First-principles data

1. an adatom of Cl on free-standing monolayer MoS2 (2H) under 2% biaxial compression: rev-vdW-DF2 (remark: not checked against measurements) neutral defect formation energy referenced to Cl2 gas 0.44 eV
2. Ga on B's site beside an adatom of H in free-standing monolayer h-BN: DFT-HSE06 (remark: depends on the cell's size; not checked against measurements) formation energy when neutral (from solid Ga, H2 gas and α-B) 4.73 eV
3. free-standing 2H-phase WSe2 monolayer with one Se atom replaced by NH3: r2SCAN+rVV10 (remark: the same atoms are lower as another defect; a lower bound, as the guest's own compounds aren't counted; not checked against measurements) neutral formation energy, W-rich, with N from N2 gas and H from H2 gas 0.91 eV, neutral formation energy, Se-rich, with N from N2 gas and H from H2 gas 1.72 eV
4. substitutional Hf on the Se site in freestanding 2H-MoSe2 monolayer: r2SCAN+rVV10 (remark: a lower bound, as the guest's own compounds aren't counted; not checked against measurements) neutral defect formation energy under Mo-rich conditions, with μ_Hf referenced to hcp Hf 1.63 eV, neutral defect formation energy under Se-rich conditions, with μ_Hf referenced to hcp Hf 2.65 eV
5. substitutional S on the Te site in freestanding 2H-WTe2 monolayer: r2SCAN+rVV10 (remark: not checked against measurements) formation energy in charge state 0, referenced to the α-S and solid Te elemental phases -1.14 eV